First-principles data

Compound & System & Functional & Remark & Result \\
\hline
amorphous In-Ga-Zn oxide (In:Ga:Zn = 2:3:1) & O atom (bonded to 1 In and 2 Ga; 3.21 Å from the defect) at an O vacancy (charge 0; the missing O was bonded to 1 In and 2 Ga; nearest metals In at 1.3 Å, Ga at 1.8 Å, Ga at 2.4 Å, In at 3.3 Å and Zn at 3.5 Å) & HSE06 on r2SCAN geometries & such values missed their lab check; a learned potential made the glass & ¹⁷O quadrupolar coupling constant C_Q 4.74 MHz \\
a-Ga-Zn-O (cation ratio Ga:Zn = 5:1) & O atom (bonded to 2 Ga and 1 Zn; 3.69 Å from the defect) at interstitial H (charge -1; as a hydroxyl; nearest metals Ga at 2.3 Å, Ga at 2.5 Å, Ga at 2.6 Å, Zn at 2.7 Å and Ga at 2.9 Å) & HSE06 on r2SCAN geometries & such values missed their lab check; a learned potential made the glass; metals trap two of the electrons & ¹⁷O quadrupolar coupling constant C_Q 5.77 MHz \\
amorphous Ga-Zn oxide (Ga:Zn = 1:1) & O atom (bonded to 2 Ga and 2 Zn; 3.57 Å from the defect) at an O vacancy holding two H (charge +2; as one H on metal and a hydroxyl; the missing O was bonded to 2 Ga and 1 Zn; nearest metals Ga at 1.5 Å, Zn at 2.4 Å, Ga at 2.5 Å, Zn at 3.1 Å and Zn at 3.3 Å) & LAK on r2SCAN geometries & such values missed their lab check; a learned potential made the glass & ¹⁷O quadrupolar coupling constant C_Q 2.27 MHz \\
amorphous In-Ga-Zn-O (In:Ga:Zn = 1:2:1) & O atom (bonded to 1 In and 2 Ga; 3.23 Å from the defect) at interstitial H (charge +1; as a hydroxyl; nearest metals Zn at 2.4 Å, Ga at 2.5 Å, In at 2.7 Å, Zn at 2.8 Å and Zn at 2.9 Å) & DFT-r2SCAN & such values missed their lab check; a learned potential made the glass & ¹⁷O quadrupolar coupling constant C_Q 4.83 MHz; electric field gradient asymmetry parameter 0.49 \\
amorphous In-Ga-Zn oxide (In:Ga:Zn = 1:4:1) & O atom (bonded to 2 Ga and 1 Zn; 3.75 Å from the defect) at an O vacancy holding two H (charge 0; as two H on metals; the missing O was bonded to 1 In, 1 Ga and 2 Zn; nearest metals Zn at 1.9 Å, Zn at 2.0 Å, In at 2.2 Å, Ga at 2.3 Å and Ga at 3.6 Å) & HSE06 on r2SCAN geometries & such values missed their lab check; a learned potential made the glass; includes a lasting rearrangement of the glass & ¹⁷O quadrupolar coupling constant C_Q 4.94 MHz \\
a-In-Zn-O (cation ratio In:Zn = 2:1) & O atom (bonded to 3 In and 1 Zn; 3.46 Å from the defect) at an O vacancy holding two H (charge +2; as one H on metal and a hydroxyl; the missing O was bonded to 4 In; nearest metals In at 2.1 Å, In at 2.3 Å, In at 2.3 Å, In at 2.7 Å and Zn at 3.7 Å) & HSE06 on r2SCAN geometries & such values missed their lab check; a learned potential made the glass & ¹⁷O quadrupolar coupling constant C_Q 1.81 MHz \\
amorphous InGaZnO$_{4}$ quenched at 3 K/ps & O atom (bonded to 3 In and 1 Zn; 2.84 Å from the defect) at an O vacancy (charge +2; the missing O was bonded to 2 In and 2 Zn; nearest metals Zn at 2.1 Å, In at 2.2 Å, In at 2.3 Å, Zn at 2.5 Å and Ga at 2.7 Å) & DFT-r2SCAN & such values missed their lab check; a learned potential made the glass; includes a lasting rearrangement of the glass & ¹⁷O quadrupolar coupling constant C_Q 1.54 MHz; electric field gradient asymmetry parameter 0.83 \\
amorphous In-Zn oxide (In:Zn = 1:3) & O atom (bonded to 4 Zn; 3.25 Å from the defect) at an O vacancy (charge 0; the missing O was bonded to 1 In and 3 Zn; nearest metals Zn at 1.8 Å, Zn at 1.9 Å, In at 2.2 Å, Zn at 2.8 Å and Zn at 3.4 Å) & HSE06 on r2SCAN geometries & such values missed their lab check; a learned potential made the glass & ¹⁷O quadrupolar coupling constant C_Q -1.59 MHz \\
a-In-Ga-O (cation ratio In:Ga = 1:5) & O atom (bonded to 1 In and 2 Ga; 3.66 Å from the defect) at interstitial H (charge +1; as a hydroxyl; nearest metals Ga at 2.3 Å, Ga at 2.6 Å, Ga at 2.8 Å, Ga at 2.8 Å and Ga at 2.8 Å) & HSE06 on r2SCAN geometries & such values missed their lab check; a learned potential made the glass & ¹⁷O quadrupolar coupling constant C_Q 5.73 MHz \\
amorphous In-Ga-Zn-O (In:Ga:Zn = 1:3:6) & O atom (bonded to 4 Zn; 3.48 Å from the defect) at interstitial H (charge -1; as H on metal; nearest metals Zn at 1.6 Å, Zn at 1.8 Å, Ga at 2.5 Å, Zn at 3.1 Å and Zn at 3.3 Å) & HSE06 on r2SCAN geometries & such values missed their lab check; a learned potential made the glass; usually not the lowest form at this charge & ¹⁷O quadrupolar coupling constant C_Q 1.06 MHz \\
amorphous In-Ga-Zn-O (In:Ga:Zn = 3:1:1) & O atom (neighbours Ga at 1.87 Å (which has 4 O), In at 2.19 Å (5 O), In at 2.26 Å (3 O), In at 2.29 Å (6 O); 2.47 Å from the defect) at an O vacancy with one H 2.7 Å away (charge -1; as H on metal; the missing O was bonded to 2 In and 1 Ga; the metals nearest to the vacant site are In at 1.5 Å, Ga at 1.7 Å, In at 2.9 Å, Zn at 3.2 Å and In at 3.3 Å) & DFT-r2SCAN & such values missed their lab check; a learned potential made the glass; metals trap two of the electrons, and in HSE06 such forms are almost never as stable as charge +1; includes a lasting rearrangement of the glass & ¹⁷O quadrupolar coupling constant C_Q 2.60 MHz; electric field gradient asymmetry parameter 0.37 \\
amorphous In-Ga-Zn-O (In:Ga:Zn = 1:3:2) & O atom (bonded to 1 In, 2 Ga and 1 Zn; 3.05 Å from the defect) at an O vacancy (charge 0; the missing O was bonded to 1 In and 2 Zn; nearest metals Zn at 1.8 Å, In at 1.8 Å, Zn at 1.8 Å, In at 3.4 Å and In at 3.4 Å) & DFT-r2SCAN & such values missed their lab check; a learned potential made the glass & ¹⁷O quadrupolar coupling constant C_Q -1.02 MHz; electric field gradient asymmetry parameter 0.46 \\
amorphous In-Zn oxide (In:Zn = 1:5) & O atom (bonded to 4 Zn; 2.80 Å from the defect) at an O vacancy holding one H (charge -1; as H on metal; the missing O was bonded to 4 Zn; nearest metals Zn at 1.9 Å, Zn at 1.9 Å, Zn at 2.0 Å, Zn at 2.5 Å and In at 3.0 Å) & DFT-r2SCAN & such values missed their lab check; a learned potential made the glass; it may ionize in a larger cell; metals trap two of the electrons, and in HSE06 such forms are almost never as stable as charge +1 & ¹⁷O quadrupolar coupling constant C_Q 4.29 MHz; electric field gradient asymmetry parameter 0.33 \\
a-In-Ga-O (cation ratio In:Ga = 2:1) & O atom (bonded to 2 In and 1 Ga; 3.08 Å from the defect) at an O vacancy (charge 0; the missing O was bonded to 2 In and 1 Ga; nearest metals Ga at 1.5 Å, In at 1.9 Å, In at 2.4 Å, In at 3.2 Å and Ga at 3.3 Å) & HSE06 on r2SCAN geometries & such values missed their lab check; a learned potential made the glass & ¹⁷O quadrupolar coupling constant C_Q 3.97 MHz \\
a-Ga-Zn-O (cation ratio Ga:Zn = 1:5) & O atom (bonded to 4 Zn; 2.95 Å from the defect) at an O vacancy holding two H (charge +2; as one H on metal and a hydroxyl; the missing O was bonded to 4 Zn; nearest metals Zn at 1.9 Å, Zn at 2.0 Å, Zn at 2.4 Å, Zn at 2.7 Å and Zn at 3.5 Å) & LAK on r2SCAN geometries & such values missed their lab check; a learned potential made the glass; the sign means little, as η is near 1 & ¹⁷O quadrupolar coupling constant C_Q 1.66 MHz \\
amorphous In-Ga-Zn-O (In:Ga:Zn = 2:1:3) & O atom (bonded to 1 In, 1 Ga and 3 Zn at 1.88 to 2.38 Å), defect-free, quenched sample 7 & DFT-r2SCAN & such values missed their lab check; a learned potential made the glass & ¹⁷O quadrupolar coupling constant C_Q -1.07 MHz; electric field gradient asymmetry parameter 0.20 \\
a-In-Ga-O (cation ratio In:Ga = 1:2) & O atom (bonded to 3 In; 3.05 Å from the defect) at an O vacancy (charge 0; the missing O was bonded to 3 In and 1 Ga; nearest metals Ga at 1.8 Å, In at 2.0 Å, In at 2.0 Å, In at 2.8 Å and In at 3.6 Å) & DFT-r2SCAN & such values missed their lab check; a learned potential made the glass & ¹⁷O quadrupolar coupling constant C_Q 5.30 MHz; electric field gradient asymmetry parameter 0.17 \\
amorphous In-Ga-Zn-O (In:Ga:Zn = 5:1:3) & O atom (bonded to 1 Ga and 3 Zn; 2.92 Å from the defect) at interstitial H (charge -1; as H on metal; nearest metals Zn at 1.7 Å, Zn at 1.9 Å, In at 2.3 Å, Ga at 2.4 Å and Zn at 3.1 Å) & HSE06 on r2SCAN geometries & such values missed their lab check; a learned potential made the glass; usually not the lowest form at this charge; the sign means little, as η is near 1 & ¹⁷O quadrupolar coupling constant C_Q 1.62 MHz \\
a-In-Zn-O (cation ratio In:Zn = 1:2) & O atom (bonded to 1 In and 3 Zn; 3.06 Å from the defect) at an O vacancy holding one H (charge +1; as H on metal; the missing O was bonded to 3 In and 2 Zn; nearest metals Zn at 1.9 Å, In at 2.1 Å, In at 2.5 Å, In at 2.7 Å and Zn at 2.7 Å) & HSE06 on r2SCAN geometries & such values missed their lab check; a learned potential made the glass & ¹⁷O quadrupolar coupling constant C_Q 2.55 MHz \\
a-In-Zn-O (cation ratio In:Zn = 1:1) & O atom (bonded to 3 In; to 4 In without the defect; 3.43 Å from the defect) at interstitial H (charge -1; as a hydroxyl; nearest metals In at 2.5 Å, In at 2.5 Å, In at 2.7 Å, Zn at 2.8 Å and In at 2.9 Å) & DFT-r2SCAN & such values missed their lab check; a learned potential made the glass; it may ionize in a larger cell; metals trap two of the electrons, and in HSE06 such forms are almost never as stable as charge +1 & ¹⁷O quadrupolar coupling constant C_Q 3.86 MHz; electric field gradient asymmetry parameter 0.80 \\
amorphous In$_{2}$O$_{3}$ & O atom (bonded to 3 In; 2.05 Å from the defect) at interstitial H (charge +1; as a hydroxyl; nearest metals In at 2.6 Å, In at 2.7 Å, In at 3.1 Å, In at 3.3 Å and In at 3.4 Å) & DFT-r2SCAN & such values missed their lab check; a learned potential made the glass; includes a lasting rearrangement of the glass & ¹⁷O quadrupolar coupling constant C_Q 4.09 MHz; electric field gradient asymmetry parameter 0.73 \\
a-In-Zn-O (cation ratio In:Zn = 5:1) & O atom (bonded to 3 In; to 4 In without the defect; 2.60 Å from the defect) at an O vacancy (charge +2; the missing O was bonded to 4 In; nearest metals In at 2.4 Å, In at 2.4 Å, In at 2.6 Å, In at 2.7 Å and In at 3.6 Å) & HSE06 on r2SCAN geometries & such values missed their lab check; a learned potential made the glass & ¹⁷O quadrupolar coupling constant C_Q 5.42 MHz \\
a-In-Ga-O (cation ratio In:Ga = 3:1) & O atom (bonded to 2 In and 1 Ga; 2.15 Å from the defect) at an O vacancy holding one H (charge +1; as H on metal; the missing O was bonded to 2 In and 2 Ga; nearest metals Ga at 1.9 Å, In at 2.3 Å, Ga at 2.4 Å, In at 2.5 Å and Ga at 3.4 Å) & DFT-r2SCAN & such values missed their lab check; a learned potential made the glass; the structure isn't a minimum in HSE06; includes a lasting rearrangement of the glass & ¹⁷O quadrupolar coupling constant C_Q 6.61 MHz; electric field gradient asymmetry parameter 0.61 \\
amorphous In-Ga-Zn-O (In:Ga:Zn = 10:1:1) & O atom (bonded to 3 In and 1 Zn; 3.01 Å from the defect) at an O vacancy (charge +2; the missing O was bonded to 2 In and 2 Zn; nearest metals Zn at 2.2 Å, In at 2.3 Å, In at 2.5 Å, Zn at 2.5 Å and In at 3.4 Å) & DFT-r2SCAN & such values missed their lab check; a learned potential made the glass & ¹⁷O quadrupolar coupling constant C_Q 2.77 MHz; electric field gradient asymmetry parameter 0.65 \\
a-Ga-Zn-O (cation ratio Ga:Zn = 1:2) & O atom (bonded to 4 Zn; 2.97 Å from the defect) at an O vacancy (charge 0; the missing O was bonded to 1 Ga and 2 Zn; nearest metals Zn at 1.6 Å, Zn at 1.6 Å, Ga at 1.6 Å, Zn at 3.3 Å and Zn at 3.4 Å) & HSE06 on r2SCAN geometries & such values missed their lab check; a learned potential made the glass & ¹⁷O quadrupolar coupling constant C_Q -2.34 MHz \\
amorphous Ga-Zn oxide (Ga:Zn = 2:1) & O atom (bonded to 2 Ga and 2 Zn; 3.74 Å from the defect) at an O vacancy holding one H (charge +1; as H on metal; the missing O was bonded to 2 Ga and 1 Zn; nearest metals Ga at 1.7 Å, Zn at 1.8 Å, Ga at 3.0 Å, Zn at 3.3 Å and Ga at 3.5 Å) & HSE06 on r2SCAN geometries & such values missed their lab check; a learned potential made the glass & ¹⁷O quadrupolar coupling constant C_Q -2.73 MHz \\
amorphous In-Ga-Zn-O (In:Ga:Zn = 2:1:2) & O atom (bonded to 3 In and 1 Zn; 3.64 Å from the defect) at an O vacancy holding two H (charge +2; as one H on metal and a hydroxyl; the missing O was bonded to 2 In and 1 Zn; nearest metals In at 1.8 Å, Zn at 2.5 Å, Zn at 2.7 Å, In at 2.8 Å and Zn at 3.2 Å) & HSE06 on r2SCAN geometries & such values missed their lab check; a learned potential made the glass; the structure isn't a minimum in HSE06; includes a lasting rearrangement of the glass & ¹⁷O quadrupolar coupling constant C_Q 1.36 MHz \\
amorphous In-Ga-Zn oxide (In:Ga:Zn = 1:1:4) & O atom (bonded to 1 Ga and 3 Zn; 3.67 Å from the defect) at an O vacancy with one H 4.2 Å away (charge -1; as H on metal; the missing O was bonded to 1 In and 3 Zn; the metals nearest to the vacant site are Ga at 1.5 Å, In at 1.8 Å, Zn at 2.5 Å, Zn at 2.6 Å and Zn at 3.3 Å) & HSE06 on r2SCAN geometries & such values missed their lab check; a learned potential made the glass; metals trap two of the electrons, and in HSE06 such forms are almost never as stable as charge +1 & ¹⁷O quadrupolar coupling constant C_Q 4.17 MHz \\
amorphous Ga$_{2}$O$_{3}$ & O atom (of a hydroxyl; neighbours Ga at 1.99 Å (which has 5 O), Ga at 2.04 Å (5 O), Ga at 2.04 Å (5 O); H at 1.011 Å; 1.01 Å from the defect) at interstitial H (charge -1; as a hydroxyl; nearest metals Ga at 2.4 Å, Ga at 2.5 Å, Ga at 2.6 Å, Ga at 2.6 Å and Ga at 2.9 Å) & LAK on r2SCAN geometries & such values missed their lab check; a learned potential made the glass; metals trap two of the electrons; includes a lasting rearrangement of the glass & ¹⁷O quadrupolar coupling constant C_Q -4.03 MHz; electric field gradient asymmetry parameter 0.58 \\
amorphous In-Ga-Zn-O (In:Ga:Zn = 5:1:6) & O atom (bonded to 3 In and 1 Zn; 2.47 Å from the defect) at two interstitial H from a split H2 (charge 0; as one H on metal and a hydroxyl; the metals nearest to either H are Zn at 1.7 Å, Zn at 1.8 Å, In at 2.7 Å, Zn at 2.7 Å and Zn at 2.7 Å) & LAK on r2SCAN geometries & such values missed their lab check; a learned potential made the glass & ¹⁷O quadrupolar coupling constant C_Q 3.05 MHz \\
amorphous In-Ga-Zn-O (In:Ga:Zn = 1:1:2) & O atom (bonded to 1 Ga and 3 Zn at 1.88 to 2.08 Å), defect-free, quenched sample 7 & DFT-r2SCAN & such values missed their lab check; a learned potential made the glass & ¹⁷O quadrupolar coupling constant C_Q -2.96 MHz; electric field gradient asymmetry parameter 0.72 \\
a-In-Ga-O (cation ratio In:Ga = 1:1) & O atom (bonded to 1 In and 2 Ga; 2.60 Å from the defect) at an O vacancy with one H 2.1 Å away (charge -1; as H on metal; the missing O was bonded to 2 In and 1 Ga; the metals nearest to the vacant site are Ga at 1.6 Å, In at 2.0 Å, In at 2.2 Å, In at 3.7 Å and Ga at 3.7 Å) & DFT-r2SCAN & such values missed their lab check; a learned potential made the glass; it may ionize in a larger cell; metals trap two of the electrons, and in HSE06 such forms are almost never as stable as charge +1 & ¹⁷O quadrupolar coupling constant C_Q 5.68 MHz; electric field gradient asymmetry parameter 0.48 \\